DFT results

Zn₂SnO₄ (space group I4₁/amd, #141), at 9 GPa | r²SCAN+D3(BJ)-ATM | V/N 10.0 Å³/atom
KLi2BN2 (space group I4/mmm) | PET-OMAD-S+D3(BJ) (machine-learned potential) | c44 24.51 GPa | Poisson's ratio (Hill) 0.290 | isotropic aggregate VP 7.038 km s⁻¹ | aggregate shear-wave velocity VS 3.829 km s⁻¹ | Debye temperature from elastic constants 572.1 K
HfPt₂Si₂ (space group I4/mmm, #139) | GGA-PBEsol | V/N 15.7 Å³/atom
Ga2Sb2Te5Se (space group Cm), on the lattice of Ga2Al2Te5Se | B3PW91 | theoretical bandgap 1.22 eV
Cs₂NaGaI₄ (space group P2/m, #10) | vdW-DF3-opt1 | V/N 42.9 Å³/atom
ThOHCl (space group R-3m, #166) | rVV10 | ΔEf -2.50 eV/atom
HfCuAg (space group I4mm, #107) | HSE12s | near-Fermi-level density of states (DOS, window half-width ≈ 0.2 eV) 0.369 states/eV per atom | average Fermi velocity 2.439 10⁵ m/s
V₄WAl (space group P4/mmm, #123) | HSE | V/N 13.8 Å³/atom